At the r2SCAN level, Ca3U2PuN6 (space group C2/m) shows a magnetization M of 0.67 Bohr magnetons per atom.

At the r2SCAN level, Mn2Pd5Pt5 (space group C2/m) shows a magnetization M of 0.00 Bohr magnetons per atom.